DFT results

Formula & Symmetry & Case & Method & Result \\
\hline
Mo$_{15}$Ta & Pm$\bar{3}$m, #221 & ε$_{biax}$ = +1.5% in the (001) plane, all other strains zero & SevenNet-0 (machine-learned potential) & energy relative to the unstrained cell 11.12 meV/atom; mean in-plane stress, positive in tension 7.166 GPa \\
Ge$_{2}$Sn$_{4}$Se$_{5}$Te & P3m1, #156 & sheared by +4.5% between the [1$\bar{1}$00] and [11$\bar{2}$0] axes & DFT-PBEsol & energy relative to the unstrained cell 5.270 meV/atom; shear stress 1.371 GPa \\
SnZnCdO$_{4}$ & Pmma, #51 & -3% [001] uniaxial strain, lateral dimensions fixed & MACE-MPA-0 (machine-learned potential) & energy relative to the unstrained cell 6.912 meV/atom; uniaxial stress, positive in tension -5.676 GPa \\
Hg$_{2}$Cd$_{3}$Se$_{2}$Te$_{3}$ & Cm, #8 & biaxial ε$_{∥}$ = +0.8%, (001) plane & MACE-MPA-0 (machine-learned potential) & energy relative to the unstrained cell 0.955 meV/atom; mean in-plane stress, positive in tension 0.551 GPa \\